DFT results

DD-PBE0 on HSE06 geometries predicts that a vacancy–Bi defect pair (VSi–BiSi) in diamond cubic Si (charge -1, spin 1, about C3v symmetry, nucleus: Si with 3 Si at 2.34 to 2.36 Å, with the most spin, mean of 3 alike) has a spin density integrated over the atom's Voronoi cell of 0.324 electrons. harmonic transition-state theory on RPBE//rev-vdW-DF2 gives the dissociation of adsorbed MoO2I2 into adsorbed MoO2I and I on Zn-precovered Mo(110) (14.3 Zn atoms per nm²) (periodic surface cell of 1.12 square nanometres) (remark: an adsorbed state may be short-lived; it may split as it lands; may be too fast, as any rise to the separated fragments isn't counted) a 200 °C forward rate constant, log10(k/s⁻¹) of 12.6, a 300 °C forward rate constant, log10(k/s⁻¹) of 12.6 and a 400 °C forward rate constant, log10(k/s⁻¹) of 12.5. PBEsol + Kubo-Greenwood gives amorphous Co65Mo35 (a-Co65Mo35) (melt-quenched, collinear FM start, phonons neglected, parallel-resistor sum over the spin channels) (remark: this method missed its lab check on glasses; spin mixing could raise it; a learned potential made the glass) a residual resistivity of 110 uOhm cm. rev-vdW-DF2 gives SiCl/Si-terminated Mo3Si(110) with an N precoverage of 14.8 nm⁻² (periodic surface cell of 1.35 square nanometres) (remark: the surface itself rearranges; an adsorbed state may be short-lived; the layer has a lower arrangement that the search missed; may include a further rebuilding of the surface) a shortest Si_ads–Si_surf distance of 2.40 Å, a shortest Si–Mo bond length between adsorbate and surface of 2.53 Å, a shortest Cl–Mo bond length between adsorbate and surface of 2.53 Å and a r(Si–Cl) within the adsorbate of 2.24 Å. HISS gives N on O's site in amorphous In-Zn oxide (In:Zn = 1:2) (at an O site originally bonded to Zn at 2.00 Å, In at 2.08 Å, Zn at 2.09 Å, In at 2.09 Å, Fermi level at the conduction band minimum, against ½N2 and ½O2) (remark: a learned potential made the glass; not checked against measurements, and a related check on crystals missed; one site in one model; may include the glass's own relaxation; a lower form of another sort isn't counted) an E^f (q = -1) of 3.80 eV. DFT-PBEsol predicts that Zn-substituted perovskite BaZrO3 (1 Zn on Ba sites per 8 formula units) (zero stress, P1, pseudocubic a ≤ b ≤ c) (remark: not checked against measurements) has a unit cell parameter a of 4.147 Å, a unit-cell dimension b of 4.173 Å, a lattice constant c of 4.180 Å, a formula unit volume Vfu of 72.32 Å3, an average bond angle at anions shared by neighboring octahedra of 165.4 degrees and a maximum lattice angle deviation from 90° of 0.6 degrees. LAK + Landauer transport gives Zn at the Σ5 (310)[001] symmetric tilt grain boundary in bcc W (substituting for W, 6.3 solute atoms per nm²) (remark: the same calculation in r2SCAN missed its lab check on pure metals' clean boundaries; the solute changed the boundary's structure; may not be converged) an added area-specific resistance vs. the undoped boundary of 0.75 fΩ m², a specific resistance (resistance × area) of 2.03 fΩ m², a mean electron reflection probability of 60.9 % and a Landauer conductance per unit cross-sectional area of 0.2993 ×10¹⁵ S/m². optB88-vdW on rev-vdW-DF2 geometries gives an ordered monolayer of the thiol C6H6S (R-SH → RS* + H*, R = phenyl, H* on a surface anion) on bare SnO2(110) in the rutile structure (2.33 × 10¹⁴ molecules/cm², 1 per cell) (remark: this kind of calculation missed its lab check; sensitive to the slab's thickness; such changes were mostly too negative) a work function shift ΔΦ on coating (vacuum-level step, excluding band bending) of -1.20 eV. rev-vdW-DF2 predicts that the reaction Al(N(CH3)2)3F* → Al(N(CH3)2)3* + F* on Al-terminated D023-ZrAl3(110) has a breaking Al-F bond distance at the TS of 2.37 Å, a modulus of the imaginary harmonic frequency of the transition structure on a rigid slab of 78 1/cm, a q_Bader(ads) at the TS of -1.65 e and a ZPE correction to the forward barrier of -0.08 eV. ωB97M-V/SMD//B3LYP-D4 with no outer waters predicts that [CuBr2(H2O)3](aq) (square-pyramidal, 2S+1 = 2) has an E_HOMO of -9.502 eV, a LUMO eigenvalue (state may have diffuse character) of -1.449 eV, a solvation free energy (continuum model) of -111.9 kJ mol⁻¹ and an electric dipole moment of 7.40 D. DD-r2SCAN predicts that a S–N defect pair (SC–NC) in 4H-SiC (lowest-energy configuration for each charge state) (remark: not checked against measurements) has a min eig(Pij), elastic dipole tensor, q = +1, EF − E_VBM = 0 (positive for expansion) of 4.4 eV, an intermediate principal value of the elastic dipole tensor (positive = expansive) for charge state +1, Fermi level at the VBM of 13.3 eV and a P1 in the +1 charge state for EF = Ev (elastic dipole principal values ordered P1 ≥ P2 ≥ P3, positive for dilatation of the crystal) of 21.8 eV. DFT-r2SCAN gives Re replacing Al (ReAl) in w-AlN (spin magnetic moments of 1 and 2 μB in charge states +3 and +2, respectively) (remark: such energies were too low in their lab check) a vertical emission energy for radiative capture of an electron by the defect in charge state +3 of 4.05 eV and a vertical photoionisation energy for hole release from charge state +3 of 0.85 eV. RPBE//rev-vdW-DF2 gives the reaction Rh(C2H4)2(acac)* → Rh(C2H4)2* + acac* on Rh(111) precovered with 10.2 H per nm² (1.57 nm² cell, acac: acetylacetonate) a transition-state energy relative to that on the clean surface, both referenced to the gas phase of 0.43 eV. r2SCAN on HSE06 geometries gives a vacancy–Si defect pair (VO–SiHf) in HfZrO4 (Pc) (polar orthorhombic phase, Hf and Zr in alternate (001) planes, charge +1, spin 1/2, on the O site with 2 Hf and 2 Zr at a mean 2.19 Å, about C1 symmetry, nucleus: Zr with 6 O at 2.06 to 2.27 Å, 3.4 Å from the atom with the most spin) (remark: not checked against measurements; this charge is never the stable one) a quadrupole interaction constant eQV_zz/h for zirconium-91 of 48.7 MHz. DD-RSH-CAM predicts that Fe replacing Al (FeAl) in cubic GaAl3P4 (P-43m) (atomically ordered alloy) (remark: less sure for a partly filled d or f shell; this method missed its lab check) has an acceptor level (-/0) above Ev of 1.18 eV and an acceptor level (-/0) below Ec of 1.28 eV. transition-state theory on r2SCAN+rVV10 predicts that the etch step (*N)2(*NH)Si(NH2) + HCl(g) → (*N)2(*NH)SiCl + NH3(g) (HCl replacing NH2) on amorphous Si3N4 with 4.3 NH2 and 4.3 NH per nm² (at the Si that starts bonded to N at 1.71, N at 1.71, N at 1.81 and N at 1.85 Å, whose 1.71 Å bond breaks, 1.16 nm² cell) (remark: this method missed its lab check on barriers; a higher saddle may lie on the way; its edge-sharing tetrahedra may be unusually reactive; one patch of a glass that a learned potential made; one site of one small amorphous model; the saddle covers only a later part of the step; the surface is metastable, as it has a lower form) has a log10(r/s⁻¹) for barrier crossing per vacant site from the gas at 1 Torr and 250 °C of -3.5 and a log10(r/s⁻¹) for barrier crossing per vacant site from the gas at 1 Torr and 600 °C of -1.2. HSE06 on r2SCAN geometries predicts that a Ga atom (bonded to 4 O; to 5 O without the defect; 2.35 Å from the defect) at an O vacancy (charge +2; the missing O was bonded to 1 In and 2 Ga; nearest metals Ga at 2.1 Å, Ga at 2.3 Å, In at 3.2 Å, In at 3.4 Å and Ga at 3.5 Å) in amorphous InGaZnO_x (In/Ga/Zn molar ratio 1/2/1) (remark: such values missed their lab check; a learned potential made the glass; the structure isn't a minimum in HSE06; includes a lasting rearrangement of the glass) has a C_Q(⁷¹Ga) of 35.6 MHz. rev-vdW-DF2 gives the reaction MoBr4(g) + 6 Si2Cl6(g) → MoSi2(s) + 4 SiBrCl3(g) + 6 SiCl4(g) (remark: this method missed its lab check, putting depositions too far uphill) a reaction energy (electronic) of -3.88 eV, a reaction Gibbs energy at 200 °C with all gaseous species at partial pressures of 1 bar of -5.47 eV, a reaction Gibbs energy at 300 °C with all gaseous species at partial pressures of 1 bar of -5.75 eV and a reaction Gibbs energy at 400 °C with all gaseous species at partial pressures of 1 bar of -6.03 eV. RPBE ΔSCF on r2SCAN+rVV10 geometries gives a C atom (in C6H14NSi; bonded to 3 H and C; one of 4 alike) of reacted SiH3(NiPr2) (split into C6H14NSi (on O and Ru) and 3 × H (on Ru)) on Ru(0001) with a quarter monolayer of atomic oxygen adsorbed at hcp hollows in a (2×2) arrangement (coverage 0.99 × 10¹⁴ cm⁻²) (remark: not checked against measurements; other products may be lower; the hole is probably overscreened in this small cell) a work-function-corrected C 1s BE shift (adsorbate-free surface Φ added) relative to C bonded to 3 H and C in gas-phase SiH3(NiPr2) of -0.63 eV. DFT-r2SCAN gives a Zn atom (bonded to 4 O at 1.96 to 2.16 Å) in amorphous InGaZnO_x (In/Ga/Zn molar ratio 3/1/1) (defect-free, melt-quenched sample 7) (remark: such values missed their lab check; a learned potential made the glass) a QCC C_Q for Zn-67 of 14.3 MHz and a quadrupolar asymmetry parameter ηQ of 0.89. DD-PBE0 + transition-state theory with r2SCAN prefactors gives H_i in a-In-Ga-Zn-O (In:Ga:Zn = 1:1:4) (independent structural model 5 with 156 atoms) (remark: a learned potential made the glass; the activation energy is too high, to judge by measurements) a log D (base 10, D in cm²/s) for the +1 charge state at 100 °C of -18.2, a log D (base 10, D in cm²/s) for the +1 charge state at 200 °C of -14.4, a log D (base 10, D in cm²/s) for the +1 charge state at 300 °C of -11.9 and a log D (base 10, D in cm²/s) for the +1 charge state at 400 °C of -10.2. r2SCAN-D4/SMD//B3LYP-D4 predicts that the B(NH2)2–NHB(NH2)2 cluster model of boron nitride with its B–N bond cleaved by acid hydrolysis with H3O⁺ in aqueous solution (3 additional explicit water molecules, 1 M etchant, associative mechanism) (remark: this method missed its lab check; probably overstates the barrier, as another protonated group would leave first) has a Gibbs energy of activation at 25 °C taken as the largest increase from the reactants or any preceding minimum of 46.6 kJ mol⁻¹ and a log10 of the per-bond transition state theory rate in s⁻¹ at 25 °C in 1 M etchant of 4.6. optB88-vdW//rev-vdW-DF2 gives Ir(100) slab with a CH adsorbate layer (periodic surface cell of 1.19 square nanometres) (remark: the surface itself rearranges; a forced packing, past saturation) an E_f per adsorbate at 14.3 nm⁻² (average, referenced to CH4(g) and H2(g)) of 1.37 eV. DFT-r2SCAN gives an α-In2Se3-type monolayer of GaInSSe2 with Se-Ga-S-In-Se stacking from the bottom (relative to the polar form with its fourfold metal at the bottom, AbCaB form (both metals sixfold, middle anion centred), on the polar lattice) (remark: not checked against measurements) a total-energy difference E − E(polar) of 777.64 meV per 5-atom cell.